Simulation summary

orthorhombic CrBrI₂ in Amm2, orthorhombic
functional: N12-SX
remark: not the ground state; doubtful: it includes the strain energy of another functional's geometry
structural energy difference relative to the Ama2 form: -1.64 meV per atom